When the band of the antisymmetric N-H stretch of weakly hydrogen-bonded NH2 bonded to Si (one mode per cell) at the reacting site after the step N-H* + HfCl4 → N-HfCl3* + HCl on β-Si3N4(10-10) surface terminated with 4.5 NH2 and 4.5 NH per nm² (1.3 nm² supercell) is calculated with PBEsol (remark: not checked against measurements; the product may have lower forms; rough, from few k-points), the infrared intensity (per cell, summed over both in-plane directions) is 210 km/mol.
When the band of the symmetric C-H stretch of CH3 bonded to C (3 modes per cell) at the reacting site after the step N-H* + Hf(NEtMe)4 → N-Hf(NEtMe)3* + HNEtMe on Si(100)-(2×1):H,NH2 (one of each per dimer, NH2 at the same end of every dimer in a row) (1.2 nm² supercell) is calculated with PBEsol (remark: not checked against measurements; the product may have lower forms; rough, from few k-points), the infrared intensity (per cell, summed over both in-plane directions) is 140 km/mol.